A free-standing 0.73 nm thick (100) film of OsSi (No. 221) (conduction along [011] at 300 K, 5 layers of atoms, each face ending in silicon) was studied in r2SCAN (remark: not checked against measurements; a lower magnetic state may have been missed; magnetic here, unlike the bulk, perhaps spuriously; functionals differ widely on its moments; another spin state competes), where its ballistic-limit G/W (chemical potential shift Δμ = -0.2 eV) equals 5.10 G₀/nm, its ballistic-limit G/W (chemical potential shift Δμ = -0.1 eV) equals 4.66 G₀/nm, its ballistic-limit G/W (chemical potential shift Δμ = +0.1 eV) equals 5.21 G₀/nm and its ballistic-limit G/W (chemical potential shift Δμ = +0.2 eV) equals 6.25 G₀/nm.

Within PBEsol on rescaled r²SCAN geometries, a free-standing 0.63 nm thick (100) film of Cu<sub>3</sub>Al (No. 59) (3 atomic planes, setting with b longer than a, at 300 K, conduction along [010]) (remark: not checked against measurements) is found to have a ballistic-limit G/W (chemical potential shift Δμ = -0.2 eV) of 8.89 G₀/nm, a ballistic-limit G/W (chemical potential shift Δμ = -0.1 eV) of 9.11 G₀/nm, a ballistic-limit G/W (chemical potential shift Δμ = +0.1 eV) of 9.11 G₀/nm and a ballistic-limit G/W (chemical potential shift Δμ = +0.2 eV) of 9.03 G₀/nm.